With r2SCAN+rVV10, we obtain for a CrTaN(10-10) slab (P31m) (thickness t = 13.1 Å) (remark: doubtful: the run may have ended in a false, metastable or unconverged electronic or spin state) a work function of 3.9 eV.
With r²SCAN, we obtain for Ru4Bi7Pb (Cm) an average distance between Bi and its 6 nearest neighbours of 3.002 angstrom and an average distance between Pb and its 6 nearest neighbours of 3.030 angstrom.
With HSE06, we obtain for Ca_Na in Ta2NaKO6 (Fm-3m) (1 out of 4) a calculated largest Eg near the Fermi energy of 3.664 eV and a calculated E_LUMO − E_HOMO of 0.000 eV.
Calculations on the (100) surface of In2PAs (Pca21) (7.3 Å film) with GW (G₀W₀@r2SCAN) yield a calculated minimum direct band gap of 2.372 eV.
Calculations on a neutral Sr vacancy in SrCuGaN (P4/nmm) (32-atom cell) with r²SCAN yield a density of states within about 0.4 eV of the Fermi energy of 0.225 states/eV per atom.
With PET-OMat-S (machine-learned potential), we obtain for NiMnSrGe2 (I-4m2) a cell volume per atom of 18 Å^3/atom.
Calculations on a GaAg3Sr(100) slab (I4mm) (thickness t = 4.7 Å) with PBEsol yield a work function of 3.5 eV.
With optB86b-vdW, we obtain for V_Ga× (next to 1 Fe, 9 Ga and 1 Mn) in Ga12FeMn (Amm2) (28-atom cell, chemical potentials of the pure elements) (remark: doubtful: it includes the strain energy of another functional's geometry) an E_form of -0.4 eV.
With PBEsol, we obtain for AlFeMnB2 (C2/m) a cell volume per atom of 9 Å^3/atom.
Calculations on a SnGeSSe(100) slab (Pmmn) (thickness t = 8.0 Å) with HSE06 yield a VBM depth below vacuum of 4.9 eV.
With HSE06, we obtain for S substituting for Cl (site 2 of 2) in Cs4Cl3Br (Cmmm) (1 in 12) a substitution energy E_sub of 3.3 eV.
With PET-OMat-S (machine-learned potential), we obtain for the (001) surface of AuSnSb (P213) (13.3 Å film) a γ_surf of 0.3 J m-2.